Computed values

Q: What does MACE-MPA-0 (machine-learned potential) give for S substituting for Sb (site 4 of 6) in In5AlSb6 (P3m1) (1 in 18)?
A: The substitution energy is -0.2 eV.

Q: What does vdW-DF2 give for the point defect Ni_Fe in Sc2FePt (Fm-3m, no. 225) (site fraction 1/8) (remark: doubtful: the run may have ended in a false, metastable or unconverged electronic or spin state)?
A: The substitution energy is -0.9 eV.

Task: estimate the DFT-r2SCAN result for the point defect Ta_Nb (next to 8 Mo and 6 Nb) in Nb4Mo5 (P-3m1, no. 164) (site fraction 1/16).
Answer: substitution energy -0.2 eV

Task: estimate the DFT-PBEsol result for the point defect N_Se in Nb5Se4 (I4/m, no. 87) (site fraction 1/12).
Answer: substitution energy 0.9 eV

Q: What does vdW-DF3-opt2 give for the point defect Ta_W (12-fold site) in beta-W (site fraction 1/32)?
A: The substitution energy is 0.1 eV.

Q: What does MACE-MPA-0 (machine-learned potential) give for the point defect Au_Ru in SrRu2GeAs (I4mm, no. 107) (site fraction 1/10)?
A: The substitution energy is 0.6 eV.

Q: What does AM05 give for the point defect Cd_Mn in Sr3MnN3 (Cmcm, no. 63) (site fraction 1/4) (remark: doubtful: it includes the strain energy of another functional's geometry)?
A: The substitution energy is 2.0 eV.

Q: What does r²SCAN+SOC give for the point defect Cu_Pd in W2Ir9Pd (P4/mmm, no. 123) (site fraction 1/4) (remark: doubtful: it includes the strain energy of another functional's geometry)?
A: The substitution energy is -0.1 eV.

Q: What does DFT-r2SCAN give for the point defect I_Se (site 1 of 3) in ZrSn4S7Se3 (P3m1, no. 156) (site fraction 1/9) (remark: doubtful: it includes the strain energy of another functional's geometry)?
A: The substitution energy is 0.5 eV.

Task: estimate the DFT-r2SCAN result for C substituting for P in In4PAs2Sb (P-4m2) (1 in 4).
Answer: substitution energy 3.3 eV

Q: What does DFT (LDA) give for the point defect Au_Cu (site 4 of 4) in Cu11Al (P-62m, no. 189) (site fraction 1/33) (remark: doubtful: it includes the strain energy of another functional's geometry)?
A: The substitution energy is 0.1 eV.

Q: What does r²SCAN+rVV10 give for In substituting for Mo in W2MoAl3N6 (P3m1) (1 in 4) (remark: doubtful: it includes the strain energy of another functional's geometry)?
A: The substitution energy is 2.5 eV.

Q: What does DFT-PBEsol give for Y substituting for Sc in ScHfPd6 (P63/mmc) (1 in 4)?
A: The substitution energy is 0.1 eV.

Q: What does DFT-PBEsol give for the point defect Zn_Cu in CaY2Cu (P4/mmm, no. 123) (site fraction 1/8)?
A: The substitution energy is -0.3 eV.

Task: estimate the MS-B86bl result for S substituting for Se (site 3 of 5) in Hf2Zr3Se10 (P-1) (1 in 20) (remark: doubtful: it includes the strain energy of another functional's geometry).
Answer: substitution energy -0.3 eV

Q: What does DFT (LDA) give for the point defect Si_Al in InGa2AlSb4 (I-42m, no. 121) (site fraction 1/5) (remark: doubtful: it includes the strain energy of another functional's geometry)?
A: The substitution energy is 0.9 eV.

Task: estimate the r²SCAN+D3(BJ) result for the point defect Te_Se (site 4 of 7) in Ta2Mo2SSe7 (Pm, no. 6) (site fraction 1/14).
Answer: substitution energy 0.8 eV

Q: What does DFT-PBEsol give for the point defect K_V in α-Sr2VO4 (I4/mmm, no. 139) (site fraction 1/5)?
A: The substitution energy is 5.8 eV.

Q: What does r²SCAN+D3(BJ) give for P substituting for Sb in paraelectric SbSI (Pnma) (1 in 8)?
A: The substitution energy is 0.8 eV.

Task: estimate the DFT-r2SCAN result for Al substituting for Co in Zr4CoP (P4/mcc) (1 in 4).
Answer: substitution energy -0.4 eV

Task: estimate the r²SCAN+D3(BJ)-ATM+SOC result for the point defect Cd_Al (site 2 of 6) in GaAl6NP6 (Cm, no. 8) (site fraction 1/18) (remark: doubtful).
Answer: substitution energy 2.3 eV

Q: What does MACE-MPA-0 (machine-learned potential) give for the point defect Se_O in 3R-AgAlO2 (site fraction 1/26)?
A: The substitution energy is 5.0 eV.

Q: What does PET-OMat-S (machine-learned potential) give for the point defect Ir_Co in Sc4CoAl3 (P4/mmm, no. 123) (site fraction 1/4) (remark: doubtful: it relaxed to a cell whose proportions differ from the given one's by over 8%)?
A: The substitution energy is -1.3 eV.

Q: What does DFT-PBEsol give for the point defect Ta_Cu in stannite Cu2ZnGeSe4 (site fraction 1/8)?
A: The substitution energy is 1.7 eV.